First-principles data

gaseous HfI(NMe2)3, name: tris(dimethylamido)iodohafnium by binary-encounter-Bethe (BEB) theory on Hartree-Fock orbitals with an ωB97M-V threshold (remark: not checked against measurements; Hartree-Fock's electronic state may differ from DFT's) => peak total electron-impact ionisation cross-section 32.4 Å², electron kinetic energy at the ionisation cross-section peak (E_peak) 71 eV
activated complex of the gas-phase reaction between SiCl(CH₃)₃ and Si(NH₂)₄ yielding Si(CH₃)₃(NHSi(NH₂)₃) and HCl, singlet path, step 1 of 2; second reactant: a molecular model of an amino group; surface modeled: silicon nitride by ωB97X-D3(BJ) => r(H–Cl) for the bond made in the reaction 2.64 Å, Mayer bond order of the H–Cl bond formed in the reaction 0.00
Al on Hf's site in a stack of amorphous HfO2 between TiN(001) electrodes with 5.2 more O per nm², 3.1 Å from the electrode's outer plane at interface 1, in the amorphous HfO2, at a site bonded to 1 N + 7 O, 8.6×10¹³ per cm² by GGA-PBEsol (remark: one site in one model; the defect moves or rebonds away from this site; includes a wider rearrangement of the stack; only its sign was checked against measurements) => change in electron barrier height, ΔΦB,n (positive = higher EWF) 0.08 eV
C (P63/mmc), graphitic structure, in shear on (0001) along [1-100], other stresses relaxed by r2SCAN+rVV10 => initial shear modulus 4.50 GPa
an O vacancy holding one H in amorphous In-Ga-Zn oxide (In:Ga:Zn = 5:1:6), mean over sites by HSE06 (relaxed in HSE06) (remark: a learned potential made the glass; not checked against measurements) => reaction energy per H atom for vacancy filling by H₂ gas (negative if favourable), vacancy charge 0 empty and +1 filled, EF at the conduction band minimum -0.45 eV, reaction energy per H atom for vacancy filling by H₂ gas (negative if favourable), vacancy charge +2 empty and +1 filled, EF at the conduction band minimum -0.24 eV
bare α-Al2O3(0001), recoil ejection of Al from the surface, kick 25° from the outward normal at a random open azimuth to the Al atom, which has 3 Al-O bonds to the surface and is outermost, 1.37 nm² cell at 0 K, one trajectory after a recoil of 18.42 eV by r2SCAN molecular dynamics => local magnetic moment in the atomic spheres of the Al at 5.58 fs 0.00 Bohr magnetons, local magnetic moment in the atomic spheres of the Al at 10.81 fs 0.19 Bohr magnetons, local magnetic moment in the atomic spheres of the Al at 16.75 fs 0.21 Bohr magnetons, local magnetic moment in the atomic spheres of the Al at 23.59 fs 0.00 Bohr magnetons, local magnetic moment in the atomic spheres of the Al at 31.2 fs 0.00 Bohr magnetons, local magnetic moment in the atomic spheres of the Al at 41.18 fs 0.00 Bohr magnetons
GaAs (F-43m), S on As's site at the As core of the perfect 60° dislocation, Burgers vector 1/2⟨110⟩, line along ⟨110⟩, glide plane (111), core structure: glide set, with a 5/7 ring and a single period, one defect per 16.0 Å of line by HSE06 on r2SCAN geometries (remark: not checked against measurements) => most stable charge state at the dislocation core with the Fermi level at mid-gap 1 e, most stable charge state in the bulk with the Fermi level at mid-gap 1 e
low-density a-InGaZnO₄ (ρ = 5.24 g/cm³), O atom (bonded to 2 In and 1 Zn; to 2 In and 2 Zn without the defect; 3.02 Å from the defect) at an O vacancy holding two H (charge 0; as two H on metals; the missing O was bonded to 2 Ga and 2 Zn; nearest metals Ga at 1.8 Å, Zn at 2.1 Å, Ga at 2.7 Å, Zn at 2.7 Å and Zn at 3.6 Å) by r²SCAN (remark: such values missed their lab check; a learned potential made the glass; includes a lasting rearrangement of the glass) => C_Q (e²qQ/h) of ¹⁷O 6.09 MHz, electric-field-gradient (EFG) asymmetry η 0.42
CH3CCH adsorbed on Mo/N-terminated β-Mo2N(001) by detailed balance with unit sticking on optB88-vdW//rev-vdW-DF2 (remark: the same calculation in rev-vdW-DF2 missed its lab check on binding energies) => log10 k_des(200 °C) in s⁻¹ -10.6, log10 k_des(300 °C) in s⁻¹ -5.6, log10 k_des(400 °C) in s⁻¹ -2.1
amorphous In-Ga-Zn oxide (In:Ga:Zn = 2:3:1), Zn atom (bonded to 4 O; 2.24 Å from the defect) at an O vacancy holding one H (charge +1; as H on metal; the missing O was bonded to 1 In, 2 Ga and 1 Zn; nearest metals Ga at 2.0 Å, Ga at 2.2 Å, Zn at 2.2 Å, In at 2.6 Å and Ga at 2.9 Å) by r²SCAN (remark: not checked against measurements; a learned potential made the glass; includes a lasting rearrangement of the glass; without the cell's charged background, about 0.2 eV higher per unit of positive charge; with the core hole its sign may differ) => initial-state Zn 1s core-level binding energy shift relative to the Zn average in the defect-free film 0.69 eV, initial-state Zn 1s core-level binding energy shift relative to the same atom in the defect-free structure 0.29 eV
C at the Σ7 (321)/[1̄11] symmetric tilt GB in bcc Mo, one solute atom per 0.93 nm² by GGA-PBEsol (remark: the same calculation in r2SCAN missed its lab check) => minimum segregation energy over all sites, relative to an interstitial site in bulk Mo (negative if bound) -1.84 eV
gaseous SiHI, name: iodosilylene by PBE0-D3(BJ)//ωB97X-D3(BJ) => vertical IP 8.85 eV, adiabatic ionisation energy 8.64 eV
initially clean Al(100) after adsorption of 25.1 O atoms per nm², 1.27 nm² cell by rev-vdW-DF2//r2SCAN+rVV10 (remark: a rebuilt layer, which a real surface needn't reach; r2SCAN+rVV10 missed its lab check on level shifts) => WF 3.60 eV, work function change upon surface modification -0.83 eV
reaction Rh(EtCp)(cod)* + H* → Rh(cod)* + EtCpH* on Rh(211), EtCpH: 1-ethylcyclopentadiene, cod: 1,5-cyclooctadiene by harmonic transition-state theory on rev-vdW-DF2 (remark: this method missed its lab check on barriers; the barrier may be far too high, as the path may not begin at the reactant's lowest pose; only an estimate, as no saddle converged) => lg(kf/s⁻¹) at 200 °C, site-normalised, unit coverages -0.5, lg(kf/s⁻¹) at 300 °C, site-normalised, unit coverages 2.2, lg(kf/s⁻¹) at 400 °C, site-normalised, unit coverages 4.0, log10 of the backward rate constant in site⁻¹ s⁻¹ at 300 °C and unit coverages -9.1
perfect crystal of fcc Cu, pulled normal to (113) at 0 K with the lateral lattice held and no shear, in its smallest cell, which allows no slip, tension positive by GGA-PBEsol => tensile stress at 31.5% strain 24.0 GPa, tensile stress at 33% strain 24.0 GPa, tensile stress at 36% strain 23.9 GPa, tensile stress at 39% strain 23.6 GPa
cobalt (No. 225), freestanding 1.2-nm-thick (111)-oriented thin film, 6 atomic layers by GGA-PBEsol (remark: this method missed its lab check on elements' work functions) => work function Φ 5.17 eV